Simulation summary

We ran r2SCAN+rVV10 on Fm-3m TbAs(100) on P63/mmc InGaO3(11-20) (remark: this method failed a lab check: work of separation) and found that its W_sep is 2.34 J m⁻².

When orthorhombic YCuS₂(001) on top of triclinic Mg₂V₂O₇(001) is calculated with r2SCAN+rVV10, the W_sep is 0.372 J m⁻², the smallest cross-interface atomic separation is 1.99 Å and the interfacial dipole is 0.279 eV.